Simulation summary

Compound & Space group & System & Method & Electron affinity (EA) [eV] \\
\hline
rhombohedral Sr3ScCrO6 & R-3c, #167 & (11-20) face, terminated by 2 Sr over 2 O, from the bulk band edges & r2SCAN+U & -0.31 \\
monoclinic Ba2CaUO6 & P2_1/c, #14 & (001) face, terminated by 2 O over CaU, from the bulk band edges & r²SCAN & 1.93 \\
orthorhombic KNa2FeO3 & Pnma, #62 & (100) face, terminated by half a plane of Na4O2 over KFeO, from the bulk band edges & HSE & -0.01 \\
trigonal MoSeS & P-3m1, #164 & (0001) face, terminated by S over Mo, from the bulk band edges & HSE & 4.54 \\
tetragonal BeZnSi2P4 & I-4, #82 & (001) face, terminated by half a plane of P over ZnSi, from the bulk band edges & r²SCAN & 4.38 \\
triclinic Sr3Al4O9 & P-1, #2 & (100) face, terminated by O over Sr, from the bulk band edges & r²SCAN & 0.92 \\
tetragonal LiSrN & P4_2/mmc, #131 & (001) face, terminated by half a plane of LiN over Sr, from the bulk band edges & r²SCAN & 1.49 \\
tetragonal CuAuAl2Te4 & I-4, #82 & (101) face, terminated by Cu over Te, from the bulk band edges & HSE & 3.50 \\
orthorhombic TlPbI3 & Cmcm, #63 & (010) face, terminated by half a plane of Tl over 2 I, from the bulk band edges & r2SCAN+rVV10 & 3.09 \\
tetragonal ZnIn2SnP4 & I-42m, #121 & (101) face, terminated by half a plane of Zn over P, from the bulk band edges & r²SCAN & 4.24 \\
trigonal NiAs2O6 & P-31m, #162 & (10-11) face, terminated by O over O and As, from the bulk band edges & r2SCAN+U & 4.95 \\
orthorhombic Hg2CdSeS2 & Cmc2_1, #36 & (110) face, terminated by HgCdSeS over HgCdSeS, from the bulk band edges & r2SCAN+rVV10 & 5.50 \\
triclinic C28H28Cu2I2N6S2 & P-1, #2 & (01-1) face, terminated by 2 H (out of C2H2) over 2 C (out of C2H2) and C2H2, from the bulk band edges & r2SCAN+rVV10 & 2.89 \\
α-ZnP2 & - & (101) face, terminated by Zn (out of ZnP) over P (out of ZnP) and P, from the bulk band edges & r²SCAN & 3.72 \\
orthorhombic Tl2AlF5 & Cmcm, #63 & (110) face, terminated by half a plane of Tl over 2 F, from the bulk band edges & r²SCAN & 2.11 \\
rhabdophane-type LaPO4 & - & (21-30) face, terminated by O (out of La2P2O2) over LaPO3 (out of LaPO6), O, LaPO2 (out of La2P2O2), O, LaPO5 (out of LaPO6) and O, from the bulk band edges & r²SCAN & 2.02 \\